Computed values

- hexagonal titanium ruthenium carbide (Ti2RuC) (P6_3/mmc): HSE06 (remark: without LO-TO splitting) highest zone-center phonon 614 cm-1
- triclinic C6H4S4 (P-1), at 1.5 GPa: rVV10 (remark: without LO-TO splitting) highest zone-center phonon 3156 cm-1
- C7H9N (C2/c), at 6 GPa: HSE06+D3 (remark: without LO-TO splitting) highest zone-center phonon 3236 cm-1
- cubic sodium calcium thallium silicide (NaCaTlSi) (F-43m): GGA-PBEsol (remark: without LO-TO splitting) highest zone-center phonon 185 cm-1
- V6SnPb (Pm-3): GGA-PBEsol (remark: without LO-TO splitting) highest zone-center phonon 258 cm-1
- monoclinic XeC2O4F2 (C2/m), at 1 GPa: r²SCAN+D3(BJ) (remark: without LO-TO splitting) highest zone-center phonon 2382 cm-1
- C14H4I6N4 (P-1): rVV10 (remark: without LO-TO splitting) highest zone-center phonon 3103 cm-1
- tetragonal strontium titanium platinum oxide (Sr2TiPtO6) (I4/m): SevenNet-l3i5+D3(BJ) (machine-learned potential) (remark: without LO-TO splitting) highest zone-center phonon 766 cm-1